According to r2SCAN, La3Ni7Cu2 [R-3m] has an interband part of Im ε(ω) at a photon energy of 3 eV of 16 and an interband part of Im ε(ω) at a photon energy of 5 eV of 7.4.
According to r²SCAN+U, AgCaF6Ni [C2/c] has an Ag magnetic moment of -0.56 μ_B and a Ni magnetic moment of 1.67 μ_B.
According to r2SCAN, CrB-type SiYb has a B0 of 68 GPa.
At the r2SCAN level, CoPtTi3 [P21/m] shows a highest spin moment in any atom-centred sphere of 0.95 μ_B.